First-principles data

NbO6RuTa [C2/m] | SevenNet-0 (machine-learned potential) | polycrystalline shear modulus in the Voigt-Reuss-Hill approximation 61.38 GPa | E_Hill 168.5 GPa | ν (Hill average) 0.373 | polycrystalline longitudinal sound velocity 6.401 km/s | speed of sound (shear waves, polycrystal) 2.884 km/s | Debye temperature from elastic constants 425.7 K
CdCl3Cs [Pm-3m], lattice parameters set to CsCdBr3 values | SevenNet-0 (machine-learned potential) | polycrystalline shear modulus in the Voigt-Reuss-Hill approximation 7.27 GPa | E_Hill 18.35 GPa | elastic constant C11 21.51 GPa | elastic constant C12 8.44 GPa | elastic constant C44 7.81 GPa | ν (Hill average) 0.261
Ga5N6Sc [R3] | GFN1-xTB (tight binding) | polycrystalline shear modulus in the Voigt-Reuss-Hill approximation 42.00 GPa | E_Hill 110.8 GPa | elastic constant C11 166.3 GPa | elastic constant C12 77.48 GPa | elastic constant C13 61.45 GPa | elastic constant C33 187.7 GPa
L10 AlTi | EAM (force field) | polycrystalline shear modulus in the Voigt-Reuss-Hill approximation 22.52 GPa | E_Hill 61.02 GPa | elastic constant C11 137.4 GPa | elastic constant C12 42.42 GPa | elastic constant C13 55.75 GPa | elastic constant C33 72.67 GPa [measured: AlTi (L1_0 (gamma), P4/mmm): Young's modulus 176.9 GPa (polycrystal, 298 K, single-phase, composition off-stoichiometric, as extruded, tensile test); AlTi (γ, P4/mmm): shear modulus 70.1 GPa]